DFT results

crystal  space group  case  functional  remark  result
(110) ZnInSn surface  F4̄3m  18.6 Å film  HISS  -  density of states within about 0.2 eV of the Fermi level 0.394 states/eV per atom
(010) CaRuGa₂ surface  Pnma  10.2 Å film  r2SCAN  -  density of states within about 0.2 eV of the Fermi level 0.487 states/eV per atom
Ta₂WMoP₄  P6̄m2  -  PBEsol  -  density of states within about 0.2 eV of the Fermi level 0.442 states/eV per atom; shear modulus (Hill average) 140.0 GPa; Young's modulus (Hill average) 349.2 GPa; elastic constant C11 338.0 GPa; elastic constant C12 129.5 GPa; elastic constant C13 177.6 GPa
La4CoTe2  I4/mmm  (100) surface, 12.1 Å film  r2SCAN  -  density of states within about 0.2 eV of the Fermi level 1.000 states/eV per atom
CaMnFeSi₂  I4̄m2  -  PBEsol  -  density of states within about 0.2 eV of the Fermi level 0.641 states/eV per atom; spin polarisation near the Fermi level -31.23 %; largest spin moment on one atom 1.953 μB
MnFe₇  I4/mmm  -  PBEsol  -  density of states within about 0.2 eV of the Fermi level 0.987 states/eV per atom; spin polarisation near the Fermi level 44.45 %; shear modulus (Hill average) 112.2 GPa; Young's modulus (Hill average) 290.0 GPa; elastic constant C11 406.3 GPa; elastic constant C12 111.2 GPa
1T-Ta₂CS₂  -  -  HSE12  -  density of states within about 0.2 eV of the Fermi level 0.214 states/eV per atom
Mo2Al  P-3m1  (10-11) surface, 8.8 Å film  HSE06  -  density of states within about 0.2 eV of the Fermi level 0.490 states/eV per atom
Ti₅Pd  Cmmm  -  PBEsol  -  density of states within about 0.2 eV of the Fermi level 1.355 states/eV per atom
(110) CaScZnGa surface  F4̄3m  9.7 Å film  r2SCAN+SOC  -  density of states within about 0.2 eV of the Fermi level 0.611 states/eV per atom
Pd₄Au₅  -  (001) surface slab, about 12 Å thick ({100} on the underlying cubic axes)  r2SCAN  -  density of states within about 0.2 eV of the Fermi level 0.609 states/eV per atom
(010) Ag₃Zn₃Al₂ surface  C2/m  6.9 Å film  r2SCAN  -  density of states within about 0.2 eV of the Fermi level 0.331 states/eV per atom
(010) Ba₂CoN₂ surface  C2/m  11.2 Å film  vdW-DF-cx  -  density of states within about 0.2 eV of the Fermi level 0.580 states/eV per atom; spin polarisation near the Fermi level -30.47 %; largest spin moment on one atom 0.836 μB
CePtSi  I4₁md  -  rev-vdW-DF2  -  density of states within about 0.2 eV of the Fermi level 1.814 states/eV per atom
Ag₂SnSe₃  Imm2  -  PBEsol  -  density of states within about 0.2 eV of the Fermi level 0.122 states/eV per atom
(001) Rh₄Pt surface  I4/m  7.6 Å film  PBEsol  -  density of states within about 0.2 eV of the Fermi level 1.791 states/eV per atom
Y₂Pt₄InAl  -  (101̄0) surface slab, about 8 Å thick, with Ag for the outermost Pt  LDA (VWN)  -  density of states within about 0.2 eV of the Fermi level 0.589 states/eV per atom
(111) ScRh₃ surface  Pm3̄m  9.0 Å film  HSE06  -  density of states within about 0.2 eV of the Fermi level 0.571 states/eV per atom
Hf2Zr2VN5  C2/m  (110) surface, 11.9 Å film  HISS  -  density of states within about 0.2 eV of the Fermi level 0.199 states/eV per atom; spin polarisation near the Fermi level 34.63 %; largest spin moment on one atom 2.227 μB
(112̄0) Si₄C₃Sn surface  R3m  5.0 Å film  r2SCAN  -  density of states within about 0.2 eV of the Fermi level 0.209 states/eV per atom
Y2Cu2Ga  Cmmm  (110) surface, 7.7 Å film  r2SCAN  -  density of states within about 0.2 eV of the Fermi level 0.631 states/eV per atom
BiTeSe₄  P2/m  freestanding sheet, 1 layer  rVV10  -  density of states within about 0.2 eV of the Fermi level 0.633 states/eV per atom
(112̄0) IrO₃ surface  R3̄c  12.0 Å film  vdW-DF2  -  density of states within about 0.2 eV of the Fermi level 0.526 states/eV per atom
(110) Nb₅Se₄ surface  I4/m  20.9 Å film  r2SCAN  -  density of states within about 0.2 eV of the Fermi level 0.464 states/eV per atom
(100) Co₂Cu₅ surface  C2/m  8.2 Å film  HSE06  -  density of states within about 0.2 eV of the Fermi level 0.295 states/eV per atom; spin polarisation near the Fermi level -11.13 %; largest spin moment on one atom 2.053 μB
(101̄1) Cu₂Sb₃ surface  R3̄c  5.6 Å film  HSE06  doubtful  density of states within about 0.2 eV of the Fermi level 0.168 states/eV per atom
Sc2Pt2Ga3Al  Cm  (010) surface, 10.5 Å film  r2SCAN  -  density of states within about 0.2 eV of the Fermi level 0.460 states/eV per atom
(101) Ca₃La₄ surface  I4/mmm  3.7 Å film  BLYP  doubtful: the cells may differ in a second way, such as a distortion that only some of them made, so their differences needn't come from the stated change  density of states within about 0.2 eV of the Fermi level 1.919 states/eV per atom
YNbSi  I4/mmm  -  LDA  -  density of states within about 0.2 eV of the Fermi level 1.143 states/eV per atom
(100) Ti₂Pd₂Ag surface  P4/mbm  3.7 Å film  r2SCAN+D3(BJ)-ATM  -  density of states within about 0.2 eV of the Fermi level 1.308 states/eV per atom
(101̄0) Ta₃V₃Rh₂ surface  R32  8.0 Å film  optB88-vdW  -  density of states within about 0.2 eV of the Fermi level 1.244 states/eV per atom
La₆GaSn₂  -  (101̄0) surface slab, about 7 Å thick (on the ordered crystal's own axes), with Sc for the outermost La  LDA  -  density of states within about 0.2 eV of the Fermi level 1.161 states/eV per atom